* OH-terminated α-cristobalite SiO2(101) with 4.9 single Si-OH groups per nm², band of the O-H stretch of hydrogen-bonded OH bonded to Hf and Si (one mode per cell) at the reacting site after the step O-SiMe3* + HfCl4 → O-HfCl3* + SiMe3Cl (earlier: SiMe3(NMe2) binds at O-H and loses NMe2 as HNMe2), 1.6 nm² supercell: rev-vdW-DF2 (remark: such values missed their lab check in r2SCAN+rVV10; the product may have lower forms) harmonic normal-mode frequency 3391 cm^-1